First-principles data

reaction Ti(Cp)* → Ti* + (Cp)* on Si-terminated TiSi(210) (axes b < c < a) | rev-vdW-DF2 (remark: DFT didn't follow the whole path) | length of the breaking Ti-C bond in the transition state: 2.40 Å | TS imaginary mode frequency with a frozen slab (absolute value): 74 cm^-1 | transition-state net Bader charge of the adsorbate: 0.27 e | ZPE correction to E_a,fwd: -0.04 eV